Simulation summary

When CH3CH2CH3* dissociation to CH3CH2CH2* + H* on the TiN(100) surface exposing both N and Ti is calculated with harmonic transition-state theory on optB88-vdW//rev-vdW-DF2 (remark: the same calculation in rev-vdW-DF2 missed its lab check on barriers), the log10(k_1/s⁻¹), forward step, T = 200 °C is -3.4, the log10(k_1/s⁻¹), forward step, T = 300 °C is -0.8, the log10(k_1/s⁻¹), forward step, T = 400 °C is 1.1, the log10 of the reverse rate coefficient in s⁻¹ per surface site at 300 °C, for unit coverages of the reacting species is 7.4 and the log10 γ at 300 °C, γ = reaction probability per gas-surface collision is -12.5.

We ran harmonic transition-state theory on rev-vdW-DF2 on the reaction CHCO* → CHC* + O* on Pt(111) (remark: this method missed its lab check on barriers) and found that its log10(k_1/s⁻¹), forward step, T = 200 °C is -16.9, its log10(k_1/s⁻¹), forward step, T = 300 °C is -11.7, its log10(k_1/s⁻¹), forward step, T = 400 °C is -8.1 and its log10 of the reverse rate coefficient in s⁻¹ per surface site at 300 °C, for unit coverages of the reacting species is 1.9.

When the reaction CNH* → CN* + H* on Si-terminated ZrSi2(021) (axes c < a < b) is calculated with harmonic transition-state theory on RPBE//rev-vdW-DF2, the log10(k_1/s⁻¹), forward step, T = 200 °C is 9.7, the log10(k_1/s⁻¹), forward step, T = 300 °C is 10.5, the log10(k_1/s⁻¹), forward step, T = 400 °C is 11.0 and the log10 of the reverse rate coefficient in s⁻¹ per surface site at 300 °C, for unit coverages of the reacting species is 2.8.

When the reaction cyclo[C(C(CH)(CH3))CCHC(CH3)(O)CHCH]* + O* → cyclo[C(C(C)(CH3))CCHC(CH3)(O)CHCH]* + OH* on Ru(10-11) is calculated with harmonic transition-state theory on r²SCAN+rVV10//rev-vdW-DF2 (remark: the same calculation in rev-vdW-DF2 missed its lab check on barriers), the log10(k_f/s⁻¹) at 200 °C, per site at unit coverages is -4.5, the log10(k_f/s⁻¹) at 300 °C, per site at unit coverages is -1.4, the log10(k_f/s⁻¹) at 400 °C, per site at unit coverages is 0.9 and the log10 of the reverse rate coefficient in s⁻¹ per surface site at 300 °C, for unit coverages of the reacting species is 0.9.

When the reaction HCN* → CN* + H* on Si-terminated IrSi(011) (axes b < a < c) is calculated with harmonic transition-state theory on r²SCAN+rVV10//rev-vdW-DF2 (remark: the same calculation in rev-vdW-DF2 missed its lab check on barriers), the log10(k_1/s⁻¹), forward step, T = 200 °C is 2.9, the log10(k_1/s⁻¹), forward step, T = 300 °C is 4.7, the log10(k_1/s⁻¹), forward step, T = 400 °C is 6.0, the log10 of the reverse rate coefficient in s⁻¹ per surface site at 300 °C, for unit coverages of the reacting species is 4.6 and the log10 γ at 300 °C, γ = reaction probability per gas-surface collision is 0.0.

When the reaction Hf(HN(CH3)2)(N(CH3)2)N* → Hf(N(CH3)2)N* + HN(CH3)2* on Hf/N-terminated HfN(100) is calculated with harmonic transition-state theory on RPBE//rev-vdW-DF2 (remark: the program warned about an electronic state), the log10(k_1/s⁻¹), forward step, T = 200 °C is 0.3, the log10(k_1/s⁻¹), forward step, T = 300 °C is 2.3, the log10(k_1/s⁻¹), forward step, T = 400 °C is 3.7 and the log10 of the reverse rate coefficient in s⁻¹ per surface site at 300 °C, for unit coverages of the reacting species is 7.8.

When the reaction AlH(Cp)* → AlH* + (Cp)* on Al/Rh-terminated RhAl(110) is calculated with harmonic transition-state theory on RPBE//rev-vdW-DF2, the log10(k_1/s⁻¹), forward step, T = 200 °C is 11.4, the log10(k_1/s⁻¹), forward step, T = 300 °C is 11.8, the log10(k_1/s⁻¹), forward step, T = 400 °C is 12.0 and the log10 of the reverse rate coefficient in s⁻¹ per surface site at 300 °C, for unit coverages of the reacting species is 10.0.

When the reaction H2* → 2 H* on Ir(111) precovered with 2.5 (MeCp) per nm² (1.61 nm² cell) is calculated with harmonic transition-state theory on optB88-vdW//rev-vdW-DF2 (remark: the same calculation in rev-vdW-DF2 missed its lab check on clean surfaces' barriers; the saddle is mainly another motion than the bond's breaking), the log10(k_1/s⁻¹), forward step, T = 200 °C is 6.4, the log10(k_1/s⁻¹), forward step, T = 300 °C is 7.2, the log10(k_1/s⁻¹), forward step, T = 400 °C is 7.7, the log10 of the reverse rate coefficient in s⁻¹ per surface site at 300 °C, for unit coverages of the reacting species is 4.3 and the log10(s_r) at 300 °C, with s_r the reactive sticking coefficient without blocking by the layer is -4.4.

When the reaction SiIN(C(CH3)(NCH3))(CH3)* → SiN(C(CH3)(NCH3))(CH3)* + I* on Sc/Si-terminated ScSi(010) (axes c < a < b) is calculated with harmonic transition-state theory on r²SCAN+rVV10//rev-vdW-DF2 (remark: the same calculation in rev-vdW-DF2 missed its lab check on barriers; the program warned about an electronic state; the barrier may be far too high, as the path may not begin at the reactant's lowest pose), the log10(k_1/s⁻¹), forward step, T = 200 °C is -2.4, the log10(k_1/s⁻¹), forward step, T = 300 °C is 0.2, the log10(k_1/s⁻¹), forward step, T = 400 °C is 2.0 and the log10 of the reverse rate coefficient in s⁻¹ per surface site at 300 °C, for unit coverages of the reacting species is -12.8.

We ran harmonic transition-state theory on r²SCAN+rVV10//rev-vdW-DF2 on the reaction TiI* + H* → Ti* + HI* on Al-terminated Al3Ti(110) (remark: the same calculation in rev-vdW-DF2 missed its lab check on barriers; a lower minimum lies just before the saddle) and found that its log10(k_f/s⁻¹) at 200 °C, per site at unit coverages is -11.8, its log10(k_f/s⁻¹) at 300 °C, per site at unit coverages is -7.4 and its log10(k_f/s⁻¹) at 400 °C, per site at unit coverages is -4.3.

We ran harmonic transition-state theory on r²SCAN+rVV10//rev-vdW-DF2 on the reaction chain-C6* → 2 CCC* on Al/Sc-terminated Al3Sc(111) (chain-C6: a chain of bare carbon atoms) (remark: the same calculation in rev-vdW-DF2 missed its lab check on barriers) and found that its log10(k_1/s⁻¹), forward step, T = 200 °C is -2.1, its log10(k_1/s⁻¹), forward step, T = 300 °C is 0.6, its log10(k_1/s⁻¹), forward step, T = 400 °C is 2.4 and its log10 of the reverse rate coefficient in s⁻¹ per surface site at 300 °C, for unit coverages of the reacting species is -0.3.

When the reaction Me-amd* + HI* → HMe-amd* + I* on Cu(111) (HMe-amd: N,N'-dimethylacetamidine, Me-amd: N,N'-dimethylacetamidinate) is calculated with harmonic transition-state theory on RPBE//rev-vdW-DF2 (remark: probably too high; no saddle, as the path falls straight to the products), the log10(k_f/s⁻¹) at 200 °C, per site at unit coverages is 12.8, the log10(k_f/s⁻¹) at 300 °C, per site at unit coverages is 12.7, the log10(k_f/s⁻¹) at 400 °C, per site at unit coverages is 12.7 and the log10 of the reverse rate coefficient in s⁻¹ per surface site at 300 °C, for unit coverages of the reacting species is 0.0.

When the surface reaction RhCl(PF3)2* + B* ⟶ Rh(PF3)2* + BCl* on the Rh(211) slab is calculated with harmonic transition-state theory on rev-vdW-DF2 (remark: this method missed its lab check on barriers; a bond is so stretched that an adsorbate may be little more than its pieces; the barrier may be far too high, as the path may not begin at the reactant's lowest pose; the path may not begin at the reactant's pose), the log10(k_f/s⁻¹) at 200 °C, per site at unit coverages is -3.1, the log10(k_f/s⁻¹) at 300 °C, per site at unit coverages is -0.5 and the log10(k_f/s⁻¹) at 400 °C, per site at unit coverages is 1.4.

When the reaction MoNCl* + H* → MoN* + HCl* on Mo/N-terminated β-Mo2N(001) is calculated with harmonic transition-state theory on rev-vdW-DF2 (remark: this method missed its lab check on barriers; probably too high; only an estimate, as no saddle converged), the log10(k_f/s⁻¹) at 200 °C, per site at unit coverages is -29.6, the log10(k_f/s⁻¹) at 300 °C, per site at unit coverages is -22.0, the log10(k_f/s⁻¹) at 400 °C, per site at unit coverages is -16.6 and the log10 of the reverse rate coefficient in s⁻¹ per surface site at 300 °C, for unit coverages of the reacting species is -0.1.

When the step Al(CH3)(ad) + H(ad) → CH4(ad) + Al(ad) on the Ni (111) facet is calculated with harmonic transition-state theory on optB88-vdW//rev-vdW-DF2 (remark: the same calculation in rev-vdW-DF2 missed its lab check on barriers), the log10(k_f/s⁻¹) at 200 °C, per site at unit coverages is -7.6, the log10(k_f/s⁻¹) at 300 °C, per site at unit coverages is -4.0, the log10(k_f/s⁻¹) at 400 °C, per site at unit coverages is -1.5 and the log10 of the reverse rate coefficient in s⁻¹ per surface site at 300 °C, for unit coverages of the reacting species is 0.6.

We ran harmonic transition-state theory on optB88-vdW//rev-vdW-DF2 on the reaction SiH3N(C(CH3)(NCH3))(CH3)* → SiH2N(C(CH3)(NCH3))(CH3)* + H* on Si-terminated NiSi2(111) (remark: the same calculation in rev-vdW-DF2 missed its lab check on barriers; it probably has a faster way to split) and found that its log10(k_1/s⁻¹), forward step, T = 200 °C is 11.3, its log10(k_1/s⁻¹), forward step, T = 300 °C is 11.5, its log10(k_1/s⁻¹), forward step, T = 400 °C is 11.7, its log10 of the reverse rate coefficient in s⁻¹ per surface site at 300 °C, for unit coverages of the reacting species is 4.9 and its log10 γ at 300 °C, γ = reaction probability per gas-surface collision is 0.0.

We ran harmonic transition-state theory on rev-vdW-DF2 on the Al(CH3)3 + NiCl2 → Al(CH3)3Cl + NiCl reaction with all species adsorbed on Al/Ni-terminated NiAl(110) (remark: this method missed its lab check on barriers; close to its periodic image, so may depend on the cell's size; a lower path, on which other bonds change too, may exist; only an estimate, as no saddle converged; further bonds break past the saddle) and found that its log10(k_f/s⁻¹) at 200 °C, per site at unit coverages is 3.2, its log10(k_f/s⁻¹) at 300 °C, per site at unit coverages is 4.7, its log10(k_f/s⁻¹) at 400 °C, per site at unit coverages is 5.8 and its log10 of the reverse rate coefficient in s⁻¹ per surface site at 300 °C, for unit coverages of the reacting species is 8.0.

We ran harmonic transition-state theory on optB88-vdW//rev-vdW-DF2 on the H-transfer step from adsorbed BH2Br to the W(110) surface, BH2Br* → BHBr* + H* (remark: the same calculation in rev-vdW-DF2 missed its lab check on barriers) and found that its log10(k_1/s⁻¹), forward step, T = 200 °C is 9.3, its log10(k_1/s⁻¹), forward step, T = 300 °C is 10.1, its log10(k_1/s⁻¹), forward step, T = 400 °C is 10.7, its log10 of the reverse rate coefficient in s⁻¹ per surface site at 300 °C, for unit coverages of the reacting species is 8.7 and its log10 γ at 300 °C, γ = reaction probability per gas-surface collision is 0.0.

We ran harmonic transition-state theory on r²SCAN+rVV10//rev-vdW-DF2 on the SiN(CH3)2* → N(CH3)2* + Si* step on the Si-terminated Mo5Si3(110) slab (remark: the same calculation in rev-vdW-DF2 missed its lab check on barriers) and found that its log10(k_1/s⁻¹), forward step, T = 200 °C is -0.8, its log10(k_1/s⁻¹), forward step, T = 300 °C is 1.4, its log10(k_1/s⁻¹), forward step, T = 400 °C is 2.9 and its log10 of the reverse rate coefficient in s⁻¹ per surface site at 300 °C, for unit coverages of the reacting species is 3.2.

We ran harmonic transition-state theory on r²SCAN+rVV10//rev-vdW-DF2 on the reaction CpH* → (Cp)* + H* on Mo(111) (remark: the same calculation in rev-vdW-DF2 missed its lab check on barriers) and found that its log10(k_1/s⁻¹), forward step, T = 200 °C is 9.7, its log10(k_1/s⁻¹), forward step, T = 300 °C is 10.4, its log10(k_1/s⁻¹), forward step, T = 400 °C is 10.8, its log10 of the reverse rate coefficient in s⁻¹ per surface site at 300 °C, for unit coverages of the reacting species is 2.8 and its log10 γ at 300 °C, γ = reaction probability per gas-surface collision is 0.0.

We ran harmonic transition-state theory on rev-vdW-DF2 on the decomposition CH3CNCH2* → CH3CNCH* + H* over Ni-terminated δ-Ni2Si(100), indexed with b < a < c (remark: this method missed its lab check on barriers) and found that its log10(k_1/s⁻¹), forward step, T = 200 °C is 5.5, its log10(k_1/s⁻¹), forward step, T = 300 °C is 6.9, its log10(k_1/s⁻¹), forward step, T = 400 °C is 7.8 and its log10 of the reverse rate coefficient in s⁻¹ per surface site at 300 °C, for unit coverages of the reacting species is 9.4.

When CHCC* → CH* + C2* on Co(0001) is calculated with harmonic transition-state theory on optB88-vdW//rev-vdW-DF2 (remark: the same calculation in rev-vdW-DF2 missed its lab check on barriers), the log10(k_1/s⁻¹), forward step, T = 200 °C is 1.9, the log10(k_1/s⁻¹), forward step, T = 300 °C is 3.8, the log10(k_1/s⁻¹), forward step, T = 400 °C is 5.1 and the log10 of the reverse rate coefficient in s⁻¹ per surface site at 300 °C, for unit coverages of the reacting species is 4.6.

We ran harmonic transition-state theory on RPBE//rev-vdW-DF2 on the reaction Al(N(CH3)2)(Cp)* → Al(Cp)* + N(CH3)2* on Al-terminated γ-TiAl(110) and found that its log10(k_1/s⁻¹), forward step, T = 200 °C is 4.8, its log10(k_1/s⁻¹), forward step, T = 300 °C is 6.3, its log10(k_1/s⁻¹), forward step, T = 400 °C is 7.4 and its log10 of the reverse rate coefficient in s⁻¹ per surface site at 300 °C, for unit coverages of the reacting species is 6.6.

We ran harmonic transition-state theory on RPBE//rev-vdW-DF2 on the reaction NH3* + F* → NH2* + HF* on Ni/Si-terminated NiSi(111) and found that its log10(k_f/s⁻¹) at 200 °C, per site at unit coverages is -2.3, its log10(k_f/s⁻¹) at 300 °C, per site at unit coverages is 0.2 and its log10(k_f/s⁻¹) at 400 °C, per site at unit coverages is 1.9.

When CH3F* dissociation to CH3* + F* on the CoSi(100) surface exposing both Co and Si is calculated with harmonic transition-state theory on rev-vdW-DF2 (remark: this method missed its lab check on barriers), the log10(k_1/s⁻¹), forward step, T = 200 °C is 3.1, the log10(k_1/s⁻¹), forward step, T = 300 °C is 4.5, the log10(k_1/s⁻¹), forward step, T = 400 °C is 5.5, the log10 of the reverse rate coefficient in s⁻¹ per surface site at 300 °C, for unit coverages of the reacting species is -9.9 and the log10 γ at 300 °C, γ = reaction probability per gas-surface collision is -7.5.

When the reaction Al(CH2CHCH2)(N(CH3)2)2* → Al(CH2CHCH2)(N(CH3)2)* + N(CH3)2* on Al/Co-terminated CoAl(110) is calculated with harmonic transition-state theory on RPBE//rev-vdW-DF2 (remark: the program warned about an electronic state), the log10(k_1/s⁻¹), forward step, T = 200 °C is 9.0, the log10(k_1/s⁻¹), forward step, T = 300 °C is 10.0 and the log10(k_1/s⁻¹), forward step, T = 400 °C is 10.6.

We ran harmonic transition-state theory on rev-vdW-DF2 on SiI4(ads) → SiI3(ads) + I(ads) on tetragonal MoSi2(112) (Si termination, Si precoverage 7.3 nm⁻²) (1.24 nm² cell) (remark: this method missed its lab check on clean surfaces' barriers; the search may have missed a lower arrangement of the layer) and found that its log10(k_1/s⁻¹), forward step, T = 200 °C is 9.7, its log10(k_1/s⁻¹), forward step, T = 300 °C is 10.3, its log10(k_1/s⁻¹), forward step, T = 400 °C is 10.7 and its log10 γ at 300 °C, γ = reaction probability per gas-surface collision is -0.1.

We ran harmonic transition-state theory on optB88-vdW//rev-vdW-DF2 on the reaction PtF4* → PtF3* + F* on Si-terminated PtSi(011) (axes b < a < c) (remark: the same calculation in rev-vdW-DF2 missed its lab check on barriers; further bonds break past the saddle) and found that its log10(k_1/s⁻¹), forward step, T = 200 °C is 12.4, its log10(k_1/s⁻¹), forward step, T = 300 °C is 12.5, its log10(k_1/s⁻¹), forward step, T = 400 °C is 12.5 and its log10 of the reverse rate coefficient in s⁻¹ per surface site at 300 °C, for unit coverages of the reacting species is -1.8.

We ran harmonic transition-state theory on RPBE//rev-vdW-DF2 on the reaction AlCl3* → AlCl2* + Cl* on Al/Ir-terminated IrAl(110) (remark: the saddle is mainly another motion than the bond's breaking) and found that its log10(k_1/s⁻¹), forward step, T = 200 °C is 9.0, its log10(k_1/s⁻¹), forward step, T = 300 °C is 9.6, its log10(k_1/s⁻¹), forward step, T = 400 °C is 10.1, its log10 of the reverse rate coefficient in s⁻¹ per surface site at 300 °C, for unit coverages of the reacting species is 8.9 and its log10 γ at 300 °C, γ = reaction probability per gas-surface collision is 0.0.

We ran harmonic transition-state theory on rev-vdW-DF2 on the reaction SiBrI2* → SiBrI* + I* on Si-terminated NbSi2(10-12) (remark: this method missed its lab check on barriers) and found that its log10(k_1/s⁻¹), forward step, T = 200 °C is 11.7, its log10(k_1/s⁻¹), forward step, T = 300 °C is 11.8, its log10(k_1/s⁻¹), forward step, T = 400 °C is 11.9 and its log10 of the reverse rate coefficient in s⁻¹ per surface site at 300 °C, for unit coverages of the reacting species is 7.2.

We ran harmonic transition-state theory on rev-vdW-DF2 on Al* + TaF5* → AlF* + TaF4* on Al-terminated Al3Ta(110) (remark: this method missed its lab check on barriers) and found that its log10(k_f/s⁻¹) at 200 °C, per site at unit coverages is 6.4, its log10(k_f/s⁻¹) at 300 °C, per site at unit coverages is 7.7, its log10(k_f/s⁻¹) at 400 °C, per site at unit coverages is 8.5 and its log10 of the reverse rate coefficient in s⁻¹ per surface site at 300 °C, for unit coverages of the reacting species is 6.8.

We ran harmonic transition-state theory on RPBE//rev-vdW-DF2 on the reaction SiH* → H* + Si* on Si-terminated C49-TiSi2(021) (axes a < c < b) and found that its log10(k_1/s⁻¹), forward step, T = 200 °C is 8.1, its log10(k_1/s⁻¹), forward step, T = 300 °C is 8.9, its log10(k_1/s⁻¹), forward step, T = 400 °C is 9.5 and its log10 of the reverse rate coefficient in s⁻¹ per surface site at 300 °C, for unit coverages of the reacting species is 9.2.